DFT results

Within r²SCAN, Mo at the Σ5 (210)[001] symmetric tilt grain boundary in fcc Cu (one solute atom per 0.86 nm²) (remark: this method missed its lab check) is found to have a ΔE_seg for the most stable segregation site, bulk Cu substitutional reference (negative = attractive) of -0.39 eV.